TaAu in P4/nmm, -2.4% uniaxial strain along [100]
functional: EAM (force field)
E_strain: 4.598 meV atom⁻¹
uniaxial stress (tension positive): -3.816 GPa